1. Pb2CdS3 in P-3m1, #164, Te_{S} (next to 3 Cd and 3 Pb), sublattice concentration 1/27: r²SCAN ΔE_sub 0.8 eV
2. BaCa3Ge2 in Pmc21, (110) surface, 13.0 Å film: rev-vdW-DF2 (remark: doubtful: it includes the strain energy of another functional's geometry) surface energy per unit area 0.7 J m⁻²
3. La3CoBi in I4/mcm, #140: HSE theoretical E_gap 0.0 eV
4. (001) Mg2Y6C surface in C2/m, #12, t_film = 5.7 Å: r²SCAN work function φ 3.6 eV
5. Pt2Te2Se5S3 in P1, #1: PET-OMat-S (machine-learned potential) (remark: doubtful: it includes the strain energy of another functional's geometry) ΔE_mix vs. C2/m PtTeSe4 and C2/m PtTeS4 1.993 meV atom⁻¹
6. α-ruthenium(III) iodide in R-3, #148, two-dimensional (2D) nanosheet, 1 monolayer: rVV10 work function φ 5.4 eV
7. PbSiCSn in C2, #5: r²SCAN average DOS within approximately ±0.4 eV of the Fermi level 0.178 states/eV per atom
8. (11-20) RuPt surface in R-3m, #166, t_film = 4.1 Å: r²SCAN average DOS within approximately ±0.2 eV of the Fermi level 1.744 states/eV per atom
9. RuGa in P4/mmm, #123, In_{Ga}, -1.5% equibiaxial strain parallel to (001), In doping level 12.5%: MGGAC average DOS within approximately ±0.4 eV of the Fermi level 0.779 states/eV per atom
10. SrCu2O3 in Cmmm, F substituting for O (3-fold site), 5.56% F: HSE average DOS within approximately ±0.4 eV of the Fermi level 0.227 states/eV per atom
11. CoFe in P-6m2, Ti substituting for Fe, 1 in 18: r²SCAN (remark: doubtful) average DOS within approximately ±0.4 eV of the Fermi level 1.005 states/eV per atom, spin polarization P close to the Fermi level -71.62 %, net spin magnetisation per cell 77.29 Bohr magnetons, max. atomic spin moment ms 2.817 Bohr magnetons
12. Rh4PdAl5 in P4/mmm, neutral Pd vacancy, 40-atom cell: GGA-PBEsol average DOS within approximately ±0.4 eV of the Fermi level 0.300 states/eV per atom
13. zirconium triselenide in P21/m, #11, Co_{Se} (site 2 of 3), sublattice concentration 1/24: HSE theoretical gap between the highest occupied and lowest unoccupied levels 0.000 eV, net spin magnetisation per cell 3 Bohr magnetons, max. atomic spin moment ms 1.949 Bohr magnetons
14. BaAuFeF6 in C2: GW (G0W0@HSE06) theoretical E_gap 5.1 eV
15. Ba8CuGa2 in C2/m, (110) surface, 10.8 Å film: vdW-DF3-opt2 (remark: doubtful: it includes the strain energy of another functional's geometry) surface energy per unit area 0.4 J m⁻²
16. Pt2NiCu2Al7 in Cm, neutral Al-on-Cu antisite (next to 5 Al and 3 Ni), 36-atom cell: HSE (remark: doubtful) average DOS within approximately ±0.4 eV of the Fermi level 0.355 states/eV per atom